DFT results

phosphosilicate glass (PSG) with P:Si = 1:8 (Si₃₂P₄O₇₄ model), reaction Si-O + HBr → Si-Br + H-O of one molecule with one Si-O bond, at one 1.61 Å bond picked as typical, with the attacked Si bonded to 4 O, and the leaving O to 2 Si at an angle of 158° to the bond by transition-state theory on r2SCAN+rVV10 (remark: not checked against measurements; the glass is a bond-switching model; may be several orders of magnitude too high; no tunnelling or back reaction) -> log10 of the rate constant in s⁻¹ (once the molecule is beside the bond, 25 °C) -24.4, log10 of the rate per bond in s⁻¹ (in equilibrium with the gas at 1 bar, 25 °C) -29.3
the reaction AlFI3* → AlFI2* + I* on Al-terminated γ-TiAl(110) by RPBE//rev-vdW-DF2 -> activation barrier from the adsorbed reactant 0.60 eV
6.25 cat.% Al-doped tetragonal Hf₀.₅Zr₀.₅O₂ (P42/nmc) with 1.56% compensating plus 1.56% uncompensated vacancies on the O sites, stress-free, one quasi-random Hf15Zr15Al2O62 cell by DFT-r2SCAN (remark: the same calculation in r2SCAN+rVV10 missed its lab check; the tetragonal cell is distorted, and is tetragonal only on average; the cell is held, and may deform if free; linear only in small fields; functionals disagree widely) -> mean static permittivity (at fixed strain) 46.8, lowest principal static permittivity (at fixed strain) 19.6, middle principal static permittivity (at fixed strain) 47.4, highest principal static permittivity (at fixed strain) 73.4
the aqueous conversion of [AlCl2(OH)(H2O)3] (octahedral, singlet) to [AlCl2(OH)(H2O)2] (trigonal bipyramidal, singlet), balanced by liquid water by PBE0-D3(BJ)/SMD//B3LYP-D4 with no outer waters (remark: not checked against measurements) -> standard Gibbs energy change at 25 °C -7.8 kJ/mol
a-InGaZnO₄ (low density, 5.53 g/cc), O atom (neighbours Ga at 1.94 Å (which has 5 O), Zn at 2.01 Å (4 O), In at 2.12 Å (5 O), In at 2.20 Å (5 O); 3.3 Å from the defect) at interstitial H (charge -1; as H on metal; nearest metals Zn at 1.6 Å, Zn at 1.7 Å, In at 3.2 Å, In at 3.4 Å and Zn at 3.4 Å) by HSE06 on r2SCAN geometries (remark: such values missed their lab check; a learned potential made the glass; usually not the lowest form at this charge) -> quadrupole coupling C_Q of ¹⁷O -2.17 MHz, field-gradient asymmetry η 0.65
crystalline Mn(CO)₅Cl, molecular crystal, space group Pnma, 4 formula units per primitive cell by rev-vdW-DF2 (remark: this method missed its lab check on differences between like compounds; this functional's sublimation energies depend on the pseudopotentials) -> static sublimation energy (no vibrations) 81.9 kJ/mol, sublimation enthalpy at 298 K 77.0 kJ/mol, energy to separate the crystal into unrelaxed molecules 85.1 kJ/mol, energy change of a free molecule on relaxing from its shape in the crystal -3.2 kJ/mol
bare Cu(111), tetraisopropoxohafnium adsorbed on a full inhibitor layer of butanethiol (bound by BuSH → C4H9S* + ½ H2; 6.1 per nm²), less one molecule per cell,, 1.48 nm² cell, gas at 10 Pa by transition-state theory on optB88-vdW//r2SCAN+rVV10 (remark: not checked against measurements; with estimated vibrations) -> log10 of the equilibrium fractional coverage by the intact molecule, ignoring reactions (250 °C) -4.8
GaN (P63mc) with Ge on 6.25% of the Ga sites (2.7×10²¹ cm⁻³), periodic array of neutral dopants, at the undoped r2SCAN lattice, no spin-orbit coupling by DFT-r2SCAN (remark: the same calculation in HSE06 missed its lab check) -> optical effective mass along c (undoped host with as many electrons in rigid bands) 0.593 m_e, optical effective mass perpendicular to c (undoped host with as many electrons in rigid bands) 0.663 m_e
a-In–Ga–Zn–O with cation ratio In:Ga:Zn = 2:2:1, O atom (of a hydroxyl; neighbours Ga at 1.90 Å (which has 4 O), In at 2.26 Å (5 O); H at 0.975 Å; 0.97 Å from the defect) at interstitial H (charge -1; as a hydroxyl; nearest metals Ga at 2.3 Å, Ga at 2.8 Å, In at 2.9 Å, Zn at 2.9 Å and In at 3.3 Å) by HSE06 ΔSCF on r2SCAN geometries (remark: a learned potential made the glass; metals trap two of the electrons, and in HSE06 such forms are almost never as stable as charge +1; includes a lasting rearrangement of the glass; without the cell's charged background, about 0.2 eV higher per unit of positive charge) -> core-level O 1s binding-energy shift (relative to its element's mean in the defect-free film) 0.96 eV
clean (001) surface of silicon with 2×1 periodicity, reaction NH3(g) → NH2* + H* (dissociative adsorption; NH2 goes to the Si atom and H to the Ge atom) at neighbouring atoms of two dimers in one row (bare Si and bare Ge), 2.36 nm² cell by RPBE//r2SCAN+rVV10 (remark: r2SCAN+rVV10 missed its lab check on barriers; a state with two lone dangling bonds may have a lower, spin-polarized form; the adsorbed state is at another site) -> activation barrier (from the adsorbed state) 1.15 eV
OH/NH-terminated β-Si₃N₄(0001) (6.0 OH/nm², 6.0 NH/nm²), etch step (*N)2(*NH)Si(OH) + HF(g) → (*N)(*NH)SiF(OH) + *NH (HF breaking the Si-N back bond (to *N), with a neighbouring group of the surface as the proton's relay), 1.50 nm² cell by HSE06-D3(BJ)//r2SCAN+rVV10 (remark: one edge is a state of the slab's back; the surface is metastable, as it has a lower form) -> calculated gap of the thin slab with its surface states (before the step) 5.02 eV, highest occupied level of the slab (before the step, relative to vacuum) -7.26 eV, lowest unoccupied level of the slab (before the step, relative to vacuum) -2.24 eV, calculated gap of the thin slab with its surface states (with the products adsorbed) 5.03 eV
gas-phase reaction Ta(iPr)F4 → TaHF4 + propene by transition-state theory on ωB97M(2)//PBE0-D3(BJ) (remark: not checked against measurements) -> log10 of the high-pressure rate constant in s⁻¹ (200 °C) -3.1, log10 of the high-pressure rate constant in s⁻¹ (300 °C) -0.3, log10 of the high-pressure rate constant in s⁻¹ (400 °C) 1.6
hydroxylated α-cristobalite SiO₂(101) (single silanols, 4.9 OH/nm²), band of the O-H stretch of OH bonded to Hf and Si (one mode per cell) at the reacting site after the step Hf-O-H* + SiCl4 → Hf-O-SiCl3* + HCl (earlier: HfCl4 binds at O-H and loses Cl as HCl, then H2O replaces the grafted group's Cl with OH, releasing HCl (three times)), 1.6 nm² cell by r2SCAN+rVV10 (remark: not checked against measurements; the product may have lower forms) -> infrared intensity (per cell, field normal to the surface) 11 km/mol
Hf₀.₅Zr₀.₅O₂:(Ga,Ta) in the polar Pca2₁ phase, on 6.25% and 6.25% of cation sites respectively, stress-free, one quasi-random Hf14Zr14Ga2Ta2O64 cell, lowest unconstrained path found for polarization reversal in 32 formula units by DFT (LDA) (remark: not checked against measurements) -> switching barrier 28.9 meV per formula unit
gaseous SiH2Cl, name: chlorosilyl radical by r2SCAN-D4//ωB97X-D3(BJ) (remark: not checked against measurements) -> vertical ionization energy 8.95 eV, vertical electron affinity 0.98 eV, anion vertical detachment energy 2.30 eV
RuCl₂(CO)₃* + Zn(C₂H₅)* → Zn(C₂H₅)Cl* + RuCl(CO)₃* on Ru(0001) by harmonic transition-state theory on rev-vdW-DF2 (remark: this method missed its lab check on barriers; only an estimate, as no saddle converged; a reactant or product has no intact minimum) -> log10 of the forward rate constant in s⁻¹ (200 °C, per site at unit coverages) 2.0, log10 of the forward rate constant in s⁻¹ (300 °C, per site at unit coverages) 3.8, log10 of the forward rate constant in s⁻¹ (400 °C, per site at unit coverages) 5.0
gaseous SbOCl, name: chlorooxoantimony by CCSD(T)//ωB97X-D3(BJ) (remark: not checked against measurements) -> vertical ionization energy 10.45 eV, adiabatic ionization energy 10.11 eV, vertical electron affinity 1.58 eV, adiabatic electron affinity 1.86 eV, anion vertical detachment energy 1.93 eV
gas-phase dissociative electron attachment e⁻ + InMe2I → InMeI + CH3⁻ by B2GP-PLYP-D3(BJ)//ωB97X-D3(BJ) (remark: not checked against measurements) -> thermochemical threshold energy at 0 K 2.59 eV
vanadium-doped 2H-WS₂ (P63/mmc) at a doping level of 3.7×10²⁰ atoms/cm³ (2% W-site substitution), bulk layered crystal, periodic array of neutral dopants, at the undoped r2SCAN+rVV10 lattice, no spin-orbit coupling by r2SCAN on r2SCAN+rVV10 geometries (remark: not checked against measurements) -> number of free holes per dopant 1
free-standing Hf₀.₅Zr₀.₅O₂ slab (parent phase: polar orthorhombic Pca21, orientation: (010), cation layers: 6), polar axis c, Hf and Zr in alternate planes, with 2 HF taken up on each face per 27 Å² cell by one-shot HSE06 on r2SCAN+rVV10 orbitals and geometries (remark: not checked against measurements; sensitive to the arrangement of H; the k-mesh can miss a band edge) -> ionisation energy (mean of both faces) 8.75 eV, electron affinity (mean of both faces) 2.89 eV, calculated band gap (counting any surface states) 5.85 eV
w-Al₀.₆₇Sc₀.₃₃N(0001) capacitor (Pt(111) electrodes, shorted, V = 0), 8 cation planes thick, ordered alloy with zigzag chains of the rarer cation, fcc Pt strained to fit the film, abrupt single-domain model, with 1/3 N added for each outermost cation at its top interface, polarized away from the top interface, at the interface that the polarization points toward by r2SCAN+rVV10 (remark: not checked against measurements) -> areal density of contacts from the film's Al to the electrode's Pt 7.2 per nm², shortest length of contacts from the film's Al to the electrode's Pt 2.53 Å, mean length of contacts from the film's Al to the electrode's Pt 2.53 Å, areal density of contacts from the film's Sc to the electrode's Pt 14.5 per nm², shortest length of contacts from the film's Sc to the electrode's Pt 2.69 Å, mean length of contacts from the film's Sc to the electrode's Pt 3.14 Å
monoclinic P21/c phase of HfO₂ with 3.12% uncompensated vacancies on the O sublattice, clamped to the polar phase's (001) plane at 0% biaxial strain, in its own lowest orientation, Hf32O62 cell by DFT (LDA) (remark: not checked against measurements) -> mean static permittivity (at fixed strain) 17.9, static permittivity normal to the film (at fixed strain, with its long axis along the film's normal and its twofold axis in the film's plane) 14.7, mean optical permittivity 5.59, lowest principal static permittivity (at fixed strain) 14.5, middle principal static permittivity (at fixed strain) 19.1, highest principal static permittivity (at fixed strain) 20.2
aluminium oxide (R-3c, #167), corundum-type structure, in uniaxial strain normal to (10-10), lateral lattice held by DFT-r2SCAN -> stiffness of the softest long-wavelength acoustic wave (at 12% tensile strain) 3.3 GPa
Si–N bond cleavage by aqueous OH⁻ in the silicon nitride cluster model Si(OH)₃-NHSiF₃, 3 further explicit waters, etchant at 1 mol/L, associative path by PBE0-D3(BJ)/SMD//B3LYP-D4 (remark: this method missed its lab check) -> Gibbs energy of the reactant complex relative to the separated reactants (25 °C) -25.2 kJ/mol, Gibbs energy of the first transition state relative to the separated reactants (Si-O forms and H transfer, 25 °C) 40.2 kJ/mol, Gibbs energy of the first intermediate relative to the separated reactants (adduct, 25 °C) 11.3 kJ/mol, Gibbs energy of the second transition state relative to the separated reactants (H transfer, 25 °C) 57.0 kJ/mol, Gibbs energy of the second intermediate relative to the separated reactants (adduct, 25 °C) 58.3 kJ/mol, Gibbs energy of the third transition state relative to the separated reactants (Si-N breaks, 25 °C) 63.2 kJ/mol
hydroxylated wurtzite ZnO(0001) surface with a bridging OH density of 5.6 nm⁻², reaction O-H* + WF6 → O-WF5* + HF (first ligand exchange), 1.08 nm² cell by HSE06-D3(BJ)//r2SCAN+rVV10 (remark: not checked against measurements; a more strongly bound state lies off this path; other bonds change too; the polar slab has an unscreened field) -> adsorption energy before reaction (negative if bound) -3.02 eV
gas-phase reaction Si(NMe2)3(NEt2) → Si(NHEt)(NMe2)3 + C2H4 by ωB97M-V//PBE0-D3(BJ) (remark: not checked against measurements) -> reaction enthalpy at 298 K 75.7 kJ/mol, Gibbs energy of reaction at 298 K and 1 bar 24 kJ/mol, Gibbs energy of reaction at 500 K and 1 bar -12 kJ/mol, Gibbs energy of reaction at 700 K and 1 bar -47 kJ/mol
N2O adsorbed on bare CoSi2(111), ending in a Si-Co-Si trilayer, coverage 0.91 per nm², intact by r2SCAN+rVV10 (remark: at best metastable, as a reacted form is lower in r2SCAN+rVV10) -> shortest bond from adsorbate N to surface Co 1.88 Å, shortest bond from adsorbate N to surface Si 1.81 Å, shortest bond from adsorbate O to surface Si 1.75 Å, largest change in N-O bond length on adsorption 0.192 Å, largest change in N-N bond length on adsorption 0.120 Å
Pt(111) (clean surface), MoCl5 adsorbed on a full inhibitor layer of trimethoxy(propyl)silane (bound by Si(nPr)(OMe)3 → SiC6H15O3* + ½ H2; 1.8 per nm²), 1.67 nm² cell by transition-state theory on r2SCAN+rVV10 (remark: not checked against measurements; it binds more strongly between the inhibitors; the adsorbed precursor is ionized, so this holds only at about one per cell; with estimated vibrations) -> Arrhenius activation energy of molecular desorption (400 °C) 1.39 eV, log10 of the prefactor of molecular desorption in s⁻¹ (400 °C) 16.8, log10 of the rate constant of molecular desorption in s⁻¹ (250 °C) 3.4, log10 of the rate constant of molecular desorption in s⁻¹ (400 °C) 6.5, log10 of the rate constant of molecular desorption in s⁻¹ (550 °C) 8.3
Mo(110) (clean surface), reaction Mo(NtBu)2(NMe2)2 → Mo(NtBu)2(NMe2)* + NMe2* (Mo(NtBu)2(NMe2)2 = bis(tert-butylimido)bis(dimethylamido)molybdenum) at a full inhibitor layer of bis(dimethylamino)dimethylsilane (bound by SiMe2(NMe2)2 → SiC6H17N2* + ½ H2; 2.0 per nm²), 1.54 nm² cell by rev-vdW-DF2//r2SCAN+rVV10 (remark: not checked against measurements; a higher saddle may lie on the way; an unconfirmed saddle; the inhibitors move aside, over an unknown barrier) -> transition-state energy (relative to the separated reactants) 2.94 eV, activation barrier (from the adsorbed state) 3.60 eV, shift of the transition-state energy by the inhibitor (inhibited less uninhibited surface, each at its best site) 6.96 eV
metallic rhodium (Fm-3m, #225), silver impurity atoms dissolved by optB86b-vdW on r2SCAN geometries (remark: the same calculation in r2SCAN missed its lab check on differences between solutes) -> equilibrium activation energy of diffusion by vacancies, from its most stable site 3.70 eV
gas-phase reaction ZrCp2Cl2 + HF → ZrCpFCl2 + CpH by ωB97M(2)//PBE0-D3(BJ) (remark: not checked against measurements; the barrier from the reactants' complex may be much higher) -> activation enthalpy at 298 K (one step, from separated reactants) 97.6 kJ/mol
clean (111) surface of cubic bixbyite In₂O₃ following hydrogen adsorption to a coverage of 20.3 atoms/nm², reaction 1/2 H2(g) → H(surface), 1.78 nm² cell by HSE06//r2SCAN+rVV10 (remark: not checked against measurements; a rebuilt layer, which a real surface needn't reach; electrons probably enter the slab's conduction band, so it's sensitive to the cell and method) -> mean reaction energy (from zero up to this coverage) -0.11 eV, mean reaction energy (from 13.5 per nm² up to this coverage) 0.05 eV